CaYAuZn in No. 99 was studied in DFT (r2SCAN), where its field gradient Vzz (Zn) equals 1.65 ×10²¹ V/m², its field gradient's asymmetry (Zn) equals 0.00, its quadrupole coupling size (Zn) equals 4.87 MHz and its highest NQR line (Zn) equals 1.46 MHz.

Within r2SCAN+U, PbCu3TeO7 in No. 62 is found to have a nearest neighbours (Cu–O) of 1.88 Å, a nearest neighbours (Te–O) of 1.88 Å and a nearest neighbours (Pb–O) of 2.41 Å.

Ba3SrPo4 in Cmmm was studied in r2SCAN+rVV10, where its energy above hull equals 8 meV/atom, its cohesive energy equals 4.13 eV/atom, its density equals 6.28 g/cm³ and its formation energy with spin-orbit coupling equals -1.729 eV/atom.

C12N2Br2F8 in P21/c was studied in r2SCAN+rVV10 shifted to the HSE06 gap, where its refractive index at 589 nm (at 24° from a) equals 1.48, its refractive index at 589 nm (along b) equals 1.90 and its refractive index at 589 nm (at 41° from c) equals 2.79.

Within DFT (r2SCAN), YbYS3 in No. 63 is found to have an electron mass (along b) of 4.3 m_e, an electron mass (along c) of 6.5 m_e and an electron mass (along a) of 9.1 m_e.

The 119Sn Mössbauer spectrum of Hf3SnC2 in P63/mmc was studied in DFT (r2SCAN), where its isomer shift against CaSnO3 or SnO2 (Sn) equals 2.01 mm/s, its quadrupole splitting (Sn) equals 2.37 mm/s, its field gradient Vzz (Sn) equals -28.6 ×10²¹ V/m² and its field gradient's asymmetry (Sn) equals 0.00.

Within DFT (r2SCAN), PdCu2Au6 in No. 12 is found to have a mean Bader basin volume (Pd) of 15.3 Å³, a mean Bader basin volume (Cu) of 11.2 Å³ and a mean Bader basin volume (Au) of 17.6 Å³.

Tutton salt Rb2Zn(SeO4)2·6H2O was studied in DFT (r2SCAN), where its formation energy equals -1.18 eV per atom.

Ir-193 Moessbauer spectrometry of SrIrInGa in No. 160 was studied in DFT (r2SCAN), where its isomer shift against Ir metal (Ir) equals 0.42 mm/s.

Within r2SCAN+rVV10, Y4PTe2Se in No. 10 is found to have a states at Fermi level with spin-orbit coupling of 0.37 per eV per atom.

Y2In3Ge3 in No. 47 was studied in DFT (r2SCAN), where its width of hyperbolic range equals 0.00 eV and its mean interband ε2 from 800 to 2500 nm equals 46.

Within DFT (r2SCAN), NbCo4Ag in No. 216 is found to have an absorption of a small sphere in water (400 to 700 nm) of 11 μm²/μm³ and an absorption of a small sphere in water (700 to 1350 nm) of 3.8 μm²/μm³.

Within r2SCAN+rVV10, Ba2CuGe in No. 160 is found to have a bulk modulus of 16 GPa.

Within hybrid DFT (HSE06), CsKIBr in No. 160 is found to have a calculated band gap of 4.91 eV.

Within r2SCAN+U, Cs2NpBr6 in No. 225 is found to have an electrons per atom (filled shells, Cs 5p) of 6.0, a band centre from the valence band top (filled shells, Cs 5p) of -6.64 eV, an electrons per atom (filled shells, Np 6d) of 2.3, an electrons per atom (filled shells, Np 5f) of 3.8, a band centre from the valence band top (filled shells, Np 5f) of -0.76 eV and an electrons per atom (filled shells, Br 4p) of 5.4.

Within DFT (r2SCAN), BiPd2F11 in I4/mcm is found to have a distance to the next valence band of 0.09 eV.

Y2ScAl2 in P4/mbm was studied in DFT (r2SCAN), where its colour CIELAB (L*) equals 73, its colour CIELAB (a*) equals 6, its colour CIELAB (b*) equals -1 and its colour CIELAB (C*) equals 6.

Within DFT (r2SCAN), GdTa3O9 in No. 12 is found to have an electrons per atom (filled shells, Gd 5d) of 1.1, a band centre from the valence band top (filled shells, Gd 5d) of -3.28 eV, an electrons per atom (filled shells, Gd 4f) of 7.1, a band centre from the valence band top (filled shells, Gd 4f) of -2.89 eV, an electrons per atom (filled shells, Ta 5d) of 2.3 and a band centre from the valence band top (filled shells, Ta 5d) of -4.15 eV.

Within r2SCAN+U, CaNiSc4O8 in No. 160 is found to have a net magnetic moment of 0.00 μB per atom.

Y6Ag5Au in Cmmm was studied in DFT (r2SCAN), where its unscreened plasma energy of free electrons equals 4.59 eV, its least unscreened plasma energy over polarisations equals 4.47 eV, its lowest plasmon equals 11.48 eV, its plasmonic quality −ε1/ε2 at 633 nm equals 0.63, its sunlight absorbed by an opaque piece equals 38 % and its daylight through a 10 nm film equals 54 %.

Mg2CoAuN in No. 123 was studied in DFT (r2SCAN) (remark: metallic, and in good metals electrons carry most of the heat), where its bulk over shear modulus equals 1.76, its longitudinal sound speed equals 5.18 km/s, its transverse sound speed equals 2.94 km/s, its mean sound speed equals 3.27 km/s, its Debye temperature equals 408 K and its minimum lattice thermal conductivity equals 1.1 W/(m K).

Within DFT (r2SCAN), LiCdPuO5 in No. 15 is found to have a distance to the next valence band of its spin of 0.03 eV.

Within r2SCAN shifted to the HSE06 gap, AgNb(AsO4)2 in No. 164 is found to have a refractive index at long wavelengths of 1.94, an electronic permittivity of 3.75, a refractive index at 589 nm of 1.99, a birefringence at long wavelengths of 0.071, a birefringence at 589 nm of 0.075 and a Abbe number of 26.

LaMgCu in No. 51 was studied in DFT (r2SCAN), where its calculated band gap equals 0.00 eV.